Calculated properties

Within r2SCAN, YTiNb in Pm is found to have a formation energy of 0.07 eV atom⁻¹. Ba5Sc2Ru2O13 in Cmcm was studied in r2SCAN, where its magnetic moment equals 0.00 Bohr magnetons per atom. Within r2SCAN, SrHf2CoP4 in Cmmm is found to have an atomic volume of 18.2 A^3/atom. SrHfPtAu2 in P3m1 was studied in r2SCAN, where its magnetic moment equals 0.00 Bohr magnetons per atom. Within r2SCAN, Cu2SiSeS2 in Imm2 is found to have a crystal density of 4.45 g/cc, an energy relative to competing phases of 5 meV atom⁻¹ and an E_coh per atom of 3.97 eV atom⁻¹. CrN in P-6m2 was studied in r2SCAN, where its rigidity modulus equals 193 GPa and its E-modulus equals 452 GPa. When CrN (B1-NaCl, Fm-3m) is measured, the Young's modulus is 400 GPa. Within r2SCAN, the Mn3GeB (3 1 0) surface in Pm-3m is found to have a surface energy per unit area of 1.41 J/m2. NiFeHfO5 in P21/c was studied in r2SCAN+U, where its formation energy equals -2.25 eV atom⁻¹. BaTi2Bi2 in I4/mmm (u: 6.0, double counting: fixed, bands: pbesol, kelvin: 600) was studied in PBEsol+DMFT at 600 K with U = 6 eV and a fixed double counting, paramagnetic, where its DMFT gap in the paramagnetic phase equals 0.0 eV, its DMFT mass enhancement 1/Z equals 2.04, its DMFT electronic specific heat coefficient per formula unit equals 36.8 mJ/(mol K²), its largest screened local moment along one axis from paramagnetic DMFT equals 0.89 μ_B and its largest equal-time local moment along one axis in DMFT equals 1.87 μ_B. Within r2SCAN, the Nb3Pd (1 0 0) surface in Pm-3n is found to have a surface energy per unit area of 2.46 J/m2. LiCrTc2O6 in R3 was studied in r2SCAN+U, where its maximum local moment m_max equals 2.38 μ_B, its magnetisation μ_0M equals 0.34 T and its energy gain of the FM state over the most stable alternative spin configuration equals -159 meV per magnetic atom. ferrosilite (FeSiO3) in Pbca was studied in r2SCAN+U, where its bulk elastic modulus equals 93 GPa. When it is measured, the bulk modulus is 101 GPa (ferrosilite (orthorhombic pyroxene), single crystal, 298 K, adiabatic).